Calculated properties

We ran AMSET (on r2SCAN's bands) on Al₂Cs₃F₆H₃ (P6₃/m, No. 176) (wavelength: 157, thickness: 1000, diameter: 30, bias: 2, gap: G0W0, bands: semilocal) and found that its mobility of electrons in the photodiode is 8.7 cm²/(V s) and its mobility of holes in the photodiode is 0.0 cm²/(V s). We ran AMSET (on r2SCAN's bands) on KLiO (P4/nmm, No. 129) (wavelength: 193, thickness: 1000, diameter: 30, bias: 2, gap: HSE06, bands: semilocal) and found that its mobility of electrons in the photodiode is 27.3 cm²/(V s) and its mobility of holes in the photodiode is 3.5 cm²/(V s).